VGaF₃ [Pm3̄m] | SevenNet-0 (machine-learned potential) (remark: doubtful: the cell is unstable against strain in DFT) | bulk modulus K 75 GPa
Na3PSe4 [Pmn21] | PET-MAD-S 1.6 (machine-learned potential) | bulk modulus K 22 GPa
BaCaBiF [P4/nmm] | PBEsol | bulk modulus K 33 GPa
Al₄PBiSb₂ [P4̄m2] | LDA | bulk modulus K 60 GPa
MgAu₅Al [P4/mmm] | PET-OMat-S (machine-learned potential) | bulk modulus K 108 GPa
Al₂PSbO₈ [Cmmm] | PBEsol | bulk modulus K 232 GPa
Ti₂SSeTe₂ [P3m1] | r2SCAN+rVV10 | bulk modulus K 32 GPa
CdHg2Se2Te [Imm2] | PET-OMat-S (machine-learned potential) | bulk modulus K 39 GPa
YRuZn₂ [I4/mmm] | PBEsol | bulk modulus K 121 GPa
SrRuRhAs₂ [I4̄m2] | optB88-vdW | bulk modulus K 85 GPa
CsLi₂ScBr₆ [R3̄] | PBEsol | bulk modulus K 14 GPa
NaIn₂GaF₆ [Fm3̄m] | LDA | bulk modulus K 61 GPa
Nb₂AgC [R3̄m] | PBEsol | bulk modulus K 176 GPa
NbSiSb [P4/nmm] | PBEsol | bulk modulus K 147 GPa
KCuCl₂ [I4̄2d] | PBEsol | bulk modulus K 24 GPa
LiCuSc₂Te₄ [I4̄2m] | LDA | bulk modulus K 39 GPa